Simulation summary

Task: estimate the r²SCAN result for ThB12 (210) (Fm-3m).
Answer: surface energy 2.9 J/m²

Task: estimate the r²SCAN result for Nb2CH2 (010) (Fdd2).
Answer: work function 5.1 eV

Task: estimate the r²SCAN+U with the gap of HSE06, with independent particles result for NiNb2O6 (Pbcn).
Answer: film's extinction coefficient k at 193 nm 1.52 and film's refractive index n at 193 nm 2.57

Q: What does r²SCAN give for double perovskite Sr2YIrO6 (P21/c)?
A: The net magnetic moment is 0.2 μB per atom.